First-principles data

Crystal & Symmetry & System & Method & Volume [Å³/atom] \\
\hline
AuInGa$_4$Se$_8$ & P-42m & - & r2SCAN & 25.5 \\
TiHf$_2$NbO$_8$ & Cm & +2.4% [001] uniaxial strain & r2SCAN & 13.2 \\
NiCu & Pm-3m & - & MS-B86bl & 10.9 \\
La$_3$LuCo$_4$Sn$_2$ & Amm2 & - & PET-OMat-S (machine-learned potential) & 21.6 \\